Simulation summary

MgMnO2 [Fd-3m] by r²SCAN + spin-orbit coupling → magnetocrystalline anisotropy constant 0.28 MJ/m³, magnetocrystalline anisotropy (MCA) 0.071 meV per magnetic atom